Simulation summary

crystal, case, theory, remark, quadrupole coupling C_Q of ¹⁷O [MHz]
a-InGaZnO4 (cooling rate 270 K/ps), "O atom (bonded to 1 In, 1 Ga and 1 Zn at 1.84 to 2.13 Å) (the lower in coupling of 2 such), defect-free, quenched sample 5", HSE06 on r2SCAN geometries, such values missed their lab check; a learned potential made the glass, 5.16